DFT results

| crystal | symmetry | functional | result |
|---|---|---|---|
| Ba12Rh2Au5 | C2/m | r²SCAN | plasma frequency 1.52 eV; rms Fermi velocity 2.49 ×10⁵ m/s; resistivity times mean free path 56.7 ×10⁻¹⁶ Ω m²; lowest plasma frequency 1.48 eV; highest plasma frequency 1.56 eV; resistivity times mean free path along best axis 56.0 ×10⁻¹⁶ Ω m² |
| La4IrSn8 | Pmm2 | r²SCAN | plasma frequency 3.08 eV; rms Fermi velocity 4.56 ×10⁵ m/s; resistivity times mean free path 25.2 ×10⁻¹⁶ Ω m²; lowest plasma frequency 1.38 eV; highest plasma frequency 3.86 eV; resistivity times mean free path along best axis 16.3 ×10⁻¹⁶ Ω m² |
| PdZr$_6$Cl$_{15}$ | Im$\bar{3}$m | r2SCAN+rVV10 | plasma frequency 1.20 eV; rms Fermi velocity 1.68 ×10⁵ m/s; resistivity times mean free path 59.8 ×10⁻¹⁶ Ω m² |
| Ca$_2$Ni$_3$RhGe$_4$ | P$\bar{4}$m2 | r²SCAN | plasma frequency 4.28 eV; rms Fermi velocity 5.23 ×10⁵ m/s; resistivity times mean free path 14.7 ×10⁻¹⁶ Ω m²; lowest plasma frequency 2.77 eV; highest plasma frequency 4.86 eV; resistivity times mean free path along best axis 11.3 ×10⁻¹⁶ Ω m² |
| Zr$_4$Ru$_3$Ir | Pmmm | r²SCAN | plasma frequency 4.55 eV; rms Fermi velocity 5.43 ×10⁵ m/s; resistivity times mean free path 14.3 ×10⁻¹⁶ Ω m²; lowest plasma frequency 4.13 eV; highest plasma frequency 4.87 eV; resistivity times mean free path along best axis 11.9 ×10⁻¹⁶ Ω m² |
| Mg$_5$Ga$_5$Sn | P$\bar{6}$m2 | r²SCAN | plasma frequency 4.68 eV; rms Fermi velocity 8.06 ×10⁵ m/s; resistivity times mean free path 20.0 ×10⁻¹⁶ Ω m²; lowest plasma frequency 4.18 eV; highest plasma frequency 4.91 eV; resistivity times mean free path along best axis 18.8 ×10⁻¹⁶ Ω m² |
| HfPd$_6$Zn | P4/mmm | r²SCAN | plasma frequency 4.17 eV; rms Fermi velocity 4.05 ×10⁵ m/s; resistivity times mean free path 13.7 ×10⁻¹⁶ Ω m²; lowest plasma frequency 4.03 eV; highest plasma frequency 4.42 eV; resistivity times mean free path along best axis 11.2 ×10⁻¹⁶ Ω m² |
| Ba$_3$Mn$_2$ScO$_9$ | P$\bar{3}$m1 | r2SCAN+U | plasma frequency 1.41 eV; rms Fermi velocity 1.77 ×10⁵ m/s; resistivity times mean free path 46.7 ×10⁻¹⁶ Ω m²; lowest plasma frequency 1.04 eV; highest plasma frequency 1.57 eV; resistivity times mean free path along best axis 38.4 ×10⁻¹⁶ Ω m² |
| TiIrPdZn | I-4m2 | r²SCAN | plasma frequency 4.63 eV; rms Fermi velocity 6.06 ×10⁵ m/s; resistivity times mean free path 14.2 ×10⁻¹⁶ Ω m²; lowest plasma frequency 2.14 eV; highest plasma frequency 7.43 eV; resistivity times mean free path along best axis 5.63 ×10⁻¹⁶ Ω m² |
| Ba2Pt7In12 | P-6 | r²SCAN | plasma frequency 3.56 eV; rms Fermi velocity 5.63 ×10⁵ m/s; resistivity times mean free path 23.0 ×10⁻¹⁶ Ω m²; lowest plasma frequency 2.42 eV; highest plasma frequency 5.13 eV; resistivity times mean free path along best axis 11.7 ×10⁻¹⁶ Ω m² |
| ScPd$_{14}$Te | P4/mmm | r²SCAN | plasma frequency 2.96 eV; rms Fermi velocity 2.45 ×10⁵ m/s; resistivity times mean free path 15.7 ×10⁻¹⁶ Ω m²; lowest plasma frequency 2.77 eV; highest plasma frequency 3.05 eV; resistivity times mean free path along best axis 15.2 ×10⁻¹⁶ Ω m² |
| LaTa$_2$Fe$_9$ | R$\bar{3}$m | r²SCAN | plasma frequency 2.70 eV; rms Fermi velocity 2.51 ×10⁵ m/s; resistivity times mean free path 18.3 ×10⁻¹⁶ Ω m²; lowest plasma frequency 2.54 eV; highest plasma frequency 2.78 eV; resistivity times mean free path along best axis 17.5 ×10⁻¹⁶ Ω m² |